Computed values

Crystal, System, Method, Remark, Result
4H-SiC (P63mc) doped with gallium to 1.3×10²¹ cm⁻³ (2.78% of the silicon sites), "periodic array of neutral dopants, site beside 4 C (hexagonal), at the undoped r2SCAN lattice, site symmetry 3m, no spin-orbit coupling", r2SCAN, "not checked against measurements; another form is close in energy, and other methods may prefer it", number of free holes contributed by each dopant atom 1
GaAs (F-43m) with Be on 3.12% of the Ga sites (6.9×10²⁰ cm⁻³), "periodic array of neutral dopants, at the undoped r2SCAN lattice, no spin-orbit coupling", HSE06 on r²SCAN geometries, not checked against measurements, number of free holes contributed by each dopant atom 1; theoretical undoped band-gap energy Eg0 1.304 eV
InAs (F-43m) with C on 6.25% of the As sites (1.1×10²¹ cm⁻³), "periodic array of neutral dopants, at the undoped r2SCAN+rVV10 lattice, no spin-orbit coupling", r2SCAN, not checked against measurements, number of free holes contributed by each dopant atom 1
Ge-site-doped SiGe (F-43m) with 8.7×10²⁰ Al atoms per cm³ (3.7% of that sublattice), "ordered alloy, periodic array of neutral dopants, at the undoped r2SCAN lattice, no spin-orbit coupling", r2SCAN, not checked against measurements, number of free holes contributed by each dopant atom 1